- bixbyite yttrium(III) oxide, defect pair of a Hf dopant on an Y site and the Y vacancy, in the lowest form on its migration path: r2SCAN (remark: a rival form or path lies close; not checked against measurements) V_rel (q = -2, E_F = VBM) 2.0 Å3, V_rel (q = -2, E_F = CBM) -6.7 Å3
- tungsten volume diffusion in crystalline fcc iridium: PBEsol (remark: the same calculation in r2SCAN missed its lab check) relative energy of substitutional W, referenced to the most stable W state there 0.00 eV, E(W_Ir + V_Ir pair) − E(most stable W state there) 1.82 eV